Computed values

compound  space group  theory  remark  net magnetic moment μ [μ_B/atom]
BeGeN2  I-42d  r²SCAN+rVV10  -  0.00
Zr12O13  Amm2, no. 38  r²SCAN  -  0.00
ZnMnO2  P3m1  r²SCAN  -  0.00
YTi2Rh2  I4/mmm, no. 139  PBEsol  -  0.00
rhombohedral barium cyanamide  -  r²SCAN  -  0.00
D022 titanium trialuminide  -  r²SCAN  -  0.00
RbMg13  Fm-3c, no. 226  r²SCAN  -  0.00
TlGaO3  C2/m, no. 12  r²SCAN+rVV10  -  0.00
Nb2CuSi2  Immm, no. 71  r²SCAN  -  0.00
Hf6BSb2  P-62m, no. 189  r²SCAN  -  0.00
Ta2Nb4SnC2P3  P-6m2  r²SCAN  -  0.00
AlTaO4  Pbcn  r²SCAN  -  0.00
Hf9HgSn2  P6_3/mmc, no. 194  r²SCAN  -  0.00
BaEuFe2O5  P4/mmm, no. 123  r²SCAN  -  0.00
Ca3MgHf3ZrO12  P41  r²SCAN  -  0.00
HfGe  Cmcm, no. 63  r²SCAN  -  0.00
CuZn2GaO4  Pmn2_1, no. 31  PBEsol  -  0.00
Hf2Ti3ZnB8  R-3m, no. 166  PBEsol  -  0.00
NiTa3N2  P-6m2, no. 187  PBEsol  -  0.00
Ba2BeSi2O7  P-42_1m, no. 113  r²SCAN  -  0.00
NaYC3  Pmmn, no. 59  r²SCAN  -  0.00
Ca(BF4)2  P4/nnc  r²SCAN  -  0.00
Hf2FeCoSb2  P-4m2, no. 115  r²SCAN  -  0.00
NiZnAl2  P4_2/mnm, no. 136  PBEsol  -  0.00
Fe9Co6B2  I4_1/amd, no. 141  r²SCAN  -  2.11
L12 Cu3Al  -  r²SCAN  -  0.00
LaPtAlO  P4/nmm, no. 129  PBEsol  -  0.00
ZrNi2RuBe2  Cmmm  r²SCAN  -  0.00
PbGe15O32  Cmmm, no. 65  r²SCAN  -  0.00
Ti3P  I-4, no. 82  r²SCAN  -  0.00
Ca2CdZnZr2Ti2O12  P42  MS2  -  0.00
HoNi4Al  Cmmm, no. 65  r²SCAN  4f moments left out  0.00